* CdV₃PbO₉ (cadmium vanadium lead oxide) [Cc]: PBE+U largest spin moment on one atom 1.030 μB
* Mo3ReS8 [Pmm2], +1.6% biaxial strain in the (010) plane: DFT (LDA) calculated band gap 0.00 eV
* IrCo3Si8 [Cmmm]: SevenNet-0 (machine-learned potential) lowest optical phonon at the zone centre (negative if imaginary) -55.52 cm⁻¹
* ZrPtSi2 [Pmn21]: DFT-PBEsol density of states within about 0.2 eV of the Fermi level 0.285 states/eV per atom
* CdZnGa₄O₈ (cadmium zinc gallium oxide) [F-43m]: DFT-PBE density 6.068 g/cm³, mean distance to the nearest neighbour 2.032 Å, lattice constant a 8.618 Å, mean distance from the Ga site to its 6 nearest neighbours 2.034 Å
* BiSbSe₄ [P-6m2]: PET-MAD-S 1.6 (machine-learned potential) (remark: without LO-TO splitting) highest zone-center phonon frequency 194 cm-1
* HgZnS₂ (mercury zinc sulfide) [P3m1]: r2SCANh calculated band gap 1.47 eV
* CsAu₃Se₂ (cesium gold selenide) [P-3m1], -2.25% equibiaxial strain in (10-10): DFT-PBE energy relative to the unstrained cell 0.988 meV/atom, mean in-plane stress, positive in tension -0.182 GPa
* NbW₂ReS₈ (niobium tungsten rhenium sulfide) [Pmm2]: HSEsol calculated smallest direct gap 1.809 eV
* Au-In compound Au₂In [P6₃/mmc]: rev-vdW-DF2 density of states within about 0.2 eV of the Fermi level 0.279 states/eV per atom
* cubic CaVO3 [Pm-3m], at 6 GPa: DFT-PBE (remark: doubtful) largest spin moment on one atom 0.301 μB
* Hf-Zr-Mo compound Hf₃ZrMo₈ [R3m]: DFT-PBEsol formation energy -0.15 eV/atom